ZnIn2MnO6 [R3] was studied in evGW@r²SCAN, where its calculated widest gap in the density of states around EF equals 3.972 eV and its calculated energy separation between the highest filled and lowest empty states equals 3.972 eV. monoclinic strontium silver telluride SrAg2Te2 [C2/c] was studied in r²SCAN+D3(BJ)-ATM, where its atomic volume equals 31 Å³/atom. tetragonal Ba-Ag-In compound Ba4AgIn (101) [P4/mmm] (7.9 Å film) was studied in HISS (remark: doubtful: it includes the strain energy of another functional's geometry), where its surface energy equals 0.4 J m-2. Within DFT-r2SCAN, monoclinic Sn-Pt-Al compound SnPt11Al4 [Pm] (far pair) is found to have a closest separation of the Sn atom pair of 4.932 Å. Within DFT-PBEsol, Mg2Cd2ZnS5 [Imm2] is found to have a calculated lowest direct band-gap energy E_dir of 1.922 eV. Within DFT-HSE06, a neutral aluminum-site vacancy (site 2 of 2) in orthorhombic aluminum zirconium titanium oxide Al4ZrTiO10 [Amm2] (48-atom cell) is found to have an average displacement of first-nearest-neighbor atoms away from the defect site of 0.189 Å and a largest atomic shift in the host crystal of 0.294 Å. Within HLE17, cubic Mg-Ni-Ag compound Mg2NiAg (110) [Fm-3m] (6.7 Å film) is found to have a density of states within about 0.2 eV of the Fermi energy of 0.419 states/eV per atom. Within DFT-r2SCAN, Ca2CuSb [I4/mmm] is found to have a B0 of 44 GPa. cubic strontium rhodium arsenide SrRhAs (001) [P2_13] (6.5 Å film) was studied in DFT (LDA), where its density of states within about 0.2 eV of the Fermi energy equals 0.617 states/eV per atom. A neutral iron-on-platinum antisite defect in cubic Mo-Fe-Pt compound MoFe4Pt [F-43m] (24-atom cell) was studied in DFT-r2SCAN (remark: doubtful), where its average displacement of first-nearest-neighbor atoms away from the defect site equals -0.010 Å and its largest atomic shift in the host crystal equals 0.028 Å. tetragonal Y2SbTe [P4/mmm] was studied in DFT-r2SCAN, where its length of lattice vector a equals 4.373 Å and its unit-cell parameter c equals 6.181 Å. Within DFT-PBEsol, hexagonal Hf4GeC2P (11-20) [P-6m2] (8.3 Å film) is found to have a surface energy of 2.5 J m-2.